We ran LDA on CoCu2S4 (Imma, no. 74) (remark: doubtful: it includes the strain energy of another functional's geometry) and found that its energy of mixing ΔE_mix (reference states: Co3S4 and Cu3S4, both in space group Fd-3m) is -55.94 meV per atom.